{"compound": "reconstructed amorphous Al2O3 with OH, then OH replaced by Br at 0.9 per nm²", "system": "recoil ejection of Br from the surface, Br coordinated to 1 Al of the surface and sitting 0.55 Å below the top atom, one run after a 6.992 eV kick straight out along the normal, lateral cell area 1.11 nm², 0 K", "method": "r2SCAN molecular dynamics", "remark": "the fragment may still share charge with the slab where its flight was stopped; a learned potential made the glass", "local magnetic moment in the atomic spheres of the Br at 113.8 fs [Bohr magnetons]": 0.00, "local magnetic moment in the atomic spheres of the Br at 134.8 fs [Bohr magnetons]": 0.00}